compound  case  method  remark  C 1s binding energy shift relative to C bonded to 3 H and one N in gas-phase SiMe2(NMe2)2 [eV]  initial-state component of the C 1s chemical shift with respect to C with one N and 3 H neighbours in bis(dimethylamino)dimethylsilane vapour [eV]  C 1s core-level shift due to final-state relaxation (reference: carbon attached to 3 H and one N in an isolated SiMe2(NMe2)2 molecule) [eV]
α-cristobalite SiO2(101) with 4.9 single silanols per nm²  C atom (in C3H10NOSi; bonded to 3 H and N; one of 2 alike) of the adsorbed product of the step O-SiMe2(NMe2)* + H2O → O-SiMe(NMe2)(OH)* + CH4 (earlier: SiMe2(NMe2)2 binds at O-H and loses NMe2 as HNMe2), coverage 0.61 per nm²  r2SCAN ΔSCF on r2SCAN+rVV10 geometries  not checked against measurements; the product may have lower forms  0.05  0.62  -0.57